With transition-state theory on r2SCAN+rVV10, we obtain for the reaction Ru(cymene)(chd·H)* + H2 → Ru(chd·H)(H2)* + cymene (with further changes of bonds) on amorphous SiO2 with 4.1 OH per nm², carrying the product of O-H* + Ru(cymene)(chd) → O-Ru(cymene)(chd·H)* (1.45 nm² cell, gas at 10 Pa) (remark: not checked against measurements; a lower path may exist; one patch of a glass that a learned potential made; other bonds change too; the precursor's own reaction is doubtful; the saddle covers only part of the step; the slab has a lower form; with estimated vibrations) a log10(k_−1/s⁻¹) for the reverse step at 250 °C of 8.6.